Calculated properties

RuRh4Ga2As in Pbam
functional: r²SCAN
net moment: 0.00 μB per atom